{"compound": "inverse trirutile Cr2WO6", "space_group": "P42/mnm", "system": "(100) surface, ending in 3 O over Cr2W", "method": "r2SCAN+U", "outward relaxation of surface O atoms relative to the slab center [Å]": 0.07}
{"compound": "Sc₂GeSe₄", "space_group": "No. 227", "system": "V_Se, defect formation energy minimized over growth conditions", "method": "r2SCAN+rVV10 with HSE06 band edges", "ΔE_f(q = +2) with the Fermi energy at the VBM [eV]": 1.76, "ΔE_f(q = +1) with the Fermi energy at the VBM [eV]": 2.93, "ΔE_f(q = 0) with the Fermi energy at the VBM [eV]": 4.15}
{"compound": "AgCuZnSiS4", "space_group": "Pc", "system": "random alloy", "method": "DFT (r2SCAN)", "ΔH_mix [meV/atom]": 10.9, "regular-solution coefficient of the mixing energy [eV per shared site]": 0.174, "calculated density [g cm⁻³]": 4.22, "volume in excess of the Vegard's law prediction [%]": -0.2}
{"compound": "SrMg3Ga", "space_group": "P21/m", "system": "(001) surface, ending in Mg over Sr", "method": "DFT (r2SCAN)", "surface energy per unit area [J/m²]": 0.6}
{"compound": "wurtzite gallium mononitride", "system": "vacancy-assisted diffusion of substitutional Si on Ga sites, charge state -2", "method": "RPA+ on HSE06's orbitals", "remark": "this method missed its lab check", "ΔE_m for migration in the (0 0 1) plane [eV]": 3.45}
{"compound": "ZnTaSbO₆", "space_group": "No. 136", "system": "chemically disordered alloy", "method": "DFT (r2SCAN)", "volume [A^3/atom]": 11}
{"compound": "(101̄2) Ba₂CrNbO₆ surface", "space_group": "No. 194", "system": "terminated by half a plane of O over Nb, from the bulk band edges", "method": "r2SCAN+U", "EA [eV]": 3.1}
{"compound": "SrSi₇P₁₀", "space_group": "No. 1", "system": "La_Sr, defect formation energy minimized over growth conditions", "method": "r2SCAN with HSE06 band edges", "ΔE_f(q = +1) with the Fermi energy at the VBM [eV]": -0.45, "ΔE_f(q = 0) with the Fermi energy at the VBM [eV]": 0.88}